Simulation summary

crystal & system & method & remark & z$_{max}$(molecules) − z$_{max}$(uncoated surface), excluding H atoms [Å] \\
\hline
α-Al$_{2}$O$_{3}$(0001) hydroxylated to 15.3 bridge-bonded OH per nm² & ordered monolayer of the aminosilane C10H17NSi (O-H* + R-SiMe2(NMe2) → O-SiMe2R* + HNMe2, R = phenyl), 3.41 molecules per nm², 2 per cell & rev-vdW-DF2 & this kind of calculation missed its lab check; includes a rearrangement of the surface & 6.1 \\
bare Mo(110) surface & ordered monolayer of the carboxylic acid C13H26O2 (R-COOH → RCOO* + ½ H2, R = dodecyl), 3.58 molecules per nm², 1 per cell & rev-vdW-DF2 & this kind of calculation missed its lab check; a carboxylate has bent over, and binds through its carbon too & 11.7 \\
bare Ru(0001) surface & ordered monolayer of the sulfonic acid C18H38O3S (R-SO3H → RSO3* + ½ H2, R = octadecyl), 3.97 molecules per nm², 1 per cell & rev-vdW-DF2 & this kind of calculation missed its lab check & 19.0 \\
bare (001) surface of the monoclinic polymorph of WO$_{3}$ & ordered monolayer of the thiol C11H22S (R-SH → RS* + H*, R = undec-10-enyl, H* on a surface anion), 3.69 molecules per nm², 2 per cell & rev-vdW-DF2 & this kind of calculation missed its lab check; protons moved, so the layer isn't quite the equation's product & 9.5 \\
bare Ag(111) surface & ordered monolayer of the thiol C6H6S (R-SH → RS* + ½ H2, R = phenyl), 4.63 molecules per nm², 2 per cell & rev-vdW-DF2 & this kind of calculation missed its lab check; without the metal adatoms that real thiolates bind & 6.1 \\
bare monoclinic HfO2(-111) & ordered monolayer of the phosphonic acid C11H25O3P (R-PO(OH)2 → RPO3H* + H*, R = undecyl, H* on a surface anion), 2.29 molecules per nm², 1 per cell & rev-vdW-DF2 & this kind of calculation missed its lab check; protons moved, so the layer isn't quite the equation's product & 8.0 \\
α-quartz SiO$_{2}$(0001) surface with a geminal silanol density of 9.7 nm⁻² & ordered monolayer of the aminosilane C15H35NOSi (O-H* + R-SiMe2(NMe2) → O-SiMe2R* + HNMe2, R = 11-hydroxyundecyl), 1.95 molecules per nm², 2 per cell & rev-vdW-DF2 & this kind of calculation missed its lab check & 8.0 \\
bare W(110) surface & ordered monolayer of the carboxylic acid C13H10O2 (R-COOH → RCOO* + ½ H2, R = biphenyl-4-yl), 4.04 molecules per nm², 2 per cell & rev-vdW-DF2 & this kind of calculation missed its lab check & 11.0 \\
bare Cu(111) surface & ordered monolayer of the phosphonic acid C11H23O3P (R-PO(OH)2 → RPO3H* + ½ H2, R = undec-10-enyl), 4.55 molecules per nm², 1 per cell & rev-vdW-DF2 & this kind of calculation missed its lab check & 14.3 \\
clean (100) facet of TiN & ordered monolayer of the carboxylic acid C9H18O2 (R-COOH → RCOO* + ½ H2, R = octyl), 3.2 molecules per nm², 2 per cell & rev-vdW-DF2 & this kind of calculation missed its lab check & 8.9 \\
clean (111) facet of Cu$_{2}$O & ordered monolayer of the phosphonic acid C2H7O3P (R-PO(OH)2 → RPO3H* + H*, R = ethyl, H* on a surface anion), 4.84 molecules per nm², 3 per cell & rev-vdW-DF2 & this kind of calculation missed its lab check; a non-stoichiometric surface may be more stable; not every molecule is bonded to the surface; protons moved, so the layer isn't quite the equation's product; includes a rearrangement of the surface & 5.1 \\
dimerized Ge(100)-(2×1) with each dimer atom's dangling bond saturated by one H & ordered monolayer of the alkyne C14H26 (Ge-H* + R-C≡CH → Ge-CH=CHR*, R = dodecyl), 3.13 molecules per nm², 1 per cell & rev-vdW-DF2 & this kind of calculation missed its lab check & 10.4 \\